Calculated properties

Compound	Symmetry	Case	Functional	Surface energy [J/m2]
GaGe₂Bi	I4̄2d, no. 122	(110) surface plane, 4.2 Å thick	PBEsol	0.61
RbHgF₂Br	P2₁/m, no. 11	(010) surface plane, 7.3 Å thick	PET-MAD-S 1.6 (machine-learned potential)	0.21
RbZnP	P63/mmc	(11-20) surface, 8.1 Å film	PBEsol	0.47
Ba2Al	C2/m	(010) surface, 4.5 Å film	PET-MAD-S 1.6 (machine-learned potential)	0.44